First-principles data

With DFT (LDA), we obtain for the (110) surface plane of FePtNi2 (space group Pmmm, No. 47) (4.2 Å thick layer) (remark: doubtful: it includes the strain energy of another functional's geometry) a surface energy per unit area of 2.51 J/m².

Calculations on the (100) surface plane of CaGa3Si (space group I4mm, No. 107) (9.0 Å thick layer) with PET-OMat-S (machine-learned potential) yield a surface energy per unit area of 0.46 J/m².

With r2SCAN+D3(BJ), we obtain for a Br-on-S substitution (site 4 of 7) in Sn4S7Se (space group P1, No. 1) (1 in every 14 substituted) (remark: doubtful: it includes the strain energy of another functional's geometry) an energy of substitution of 0.16 eV.

With DFT (PBEsol), we obtain for a neutral Ag-on-Sn antisite (site 1 of 2) in AgCu3Ni2Sn2 (space group Pm) (32-atom cell) an avg. 1NN radial relaxation around the defect (+ outward, − inward) of -0.011 Å and a displacement d_max of the most displaced host atom of 0.057 Å.

With DFT (PBE), we obtain for a Zn-on-Co substitution in fluorite-type cobalt disilicide (space group Fm-3m, No. 225) (1 in every 8 substituted) (remark: doubtful: it includes the strain energy of another functional's geometry) an energy of substitution of 2.12 eV.

Calculations on a Zr-on-Ta substitution in cubic Laves phase TaCo2 (1 in every 8 substituted) with DFT (PBE) yield a length of lattice vector a of 6.744 Å, a ⟨d⟩ from the doped site to its 16 NNs of 2.860 Å and a change in average atomic volume of 1.055 %.

Calculations on a neutral missing Ge atom in Ge3Si3N8 (space group R3, No. 146) (28-atom supercell, referenced to the pure elements) with DFT (LDA) yield an E_form of 9.07 eV.

Calculations on the (11-20) surface plane of L11 NiCu (4.9 Å thick layer) with DFT (r2SCAN) yield a near-Fermi-level density of states (DOS, window half-width ≈ 0.2 eV) of 0.809 states/eV per atom, a DOS spin polarization near EF of -53.38 % and a maximum local spin moment of 0.741 μ_B.

Calculations on a neutral missing Te atom (next to 3 Ge and 3 Y) in Ge2Y2Te5 (space group P-3m1, No. 164) (36-atom supercell) with HSE06@PBE (remark: doubtful) yield a calculated largest energy gap near the Fermi level of 1.068 eV.

Calculations on Sm3InN (space group Pm-3m, No. 221) with PW91 yield a total magnetic moment per atom of 3.55 μ_B/atom.

With HSE06@PBE, we obtain for the (11-20) surface of YAlO3 (space group R-3c) (7.9 Å film) an electron affinity (EA) of 2.08 eV.

With DFT (PBE), we obtain for a neutral missing P atom (site 2 of 4) in Al7P4As3 (space group R3m, No. 160) (42-atom supercell) (remark: doubtful) a total magnetic moment per cell of 0.333 μ_B and a maximum local spin moment of 0.024 μ_B.

With DFT (PBEsol), we obtain for SrGa2Al2 (space group C2/m) a length of lattice vector a of 11.85 Å, a b lattice parameter of 4.415 Å, a c of 8.844 Å, a ρ_calc of 4.365 g/cm³, a mean distance to the closest neighbouring atom of 2.744 Å and a conventional unit cell angle β of 112.4 °.

With DFT (r2SCAN), we obtain for a neutral missing Ag atom in rocksalt silver chloride (Ag-rich limit, 32-atom supercell) (remark: doubtful: it includes the strain energy of another functional's geometry) an E_form of 0.48 eV.

With DFT (r2SCAN), we obtain for the (001) surface plane of Hf2TiC3 (space group Immm, No. 71) (19.1 Å thick layer) (remark: doubtful: it includes the strain energy of another functional's geometry) a surface energy per unit area of 3.82 J/m².

With HSE03, we obtain for the (11-20) surface plane of Zn2STe (space group P3m1, No. 156) (8.1 Å thick layer) a calculated direct band gap of 2.762 eV.

Calculations on the (110) surface plane of indium monotelluride (space group C2/m, No. 12) (8.3 Å thick layer) with PW91 yield an IP of 4.81 eV.

Calculations on W2GeSi3 (space group Cmmm, No. 65) with DFT (PBEsol) yield a cell volume per atom of 13.7 Å³/atom.

Calculations on the (110) surface of MoB4 (space group Immm) (10.1 Å film) with DFT (PBE) (remark: doubtful: it includes the strain energy of another functional's geometry) yield a surface energy per unit area of 1.99 J/m².

With MACE-MPA-0 (machine-learned potential), we obtain for a neutral missing O atom (site 1 of 2) in Mg2ZnO3 (space group C2/m, No. 12) (36-atom supercell, referenced to the pure elements) an E_form of 6.13 eV.

With DFT (PBEsol), we obtain for an As-on-Se substitution in BaNiSe2 (space group R-3m, No. 166) (1 in every 16 substituted) a length of lattice vector a of 4.096 Å, a c of 19.27 Å, a ⟨d⟩ from the doped site to its 3 NNs of 2.431 Å and a change in average atomic volume of -0.635 %.

Calculations on a sheet of CdHgPCl (space group R3m, No. 160) (1L) with PET-MAD-S 1.6+D3(BJ) (machine-learned potential) yield a heat of formation of -0.31 eV/atom.

Calculations on the (0001) surface plane of ilmenite magnesium metastannate (19.0 Å thick layer) with rigid-ion Morse (force field) yield a surface energy per unit area of 0.98 J/m².

With PBE0@PBE, we obtain for a neutral missing O atom (next to 2 Hf) in HZO (space group P-4m2, No. 115) (24-atom supercell) a calculated largest energy gap near the Fermi level of 3.662 eV and a calculated HOMO-LUMO energy gap ΔEHL of 2.896 eV.